crystal & symmetry & system & method & remark & top zone-centre optical mode [cm⁻¹] \\
\hline
Mg2AgSb & Fm-3m & - & GGA-PBEsol & without LO-TO splitting & 196 \\
Ni2P2Zr & I4/mmm, No. 139 & -1% biaxial strain in the (100) plane & r²SCAN & without LO-TO splitting & 472 \\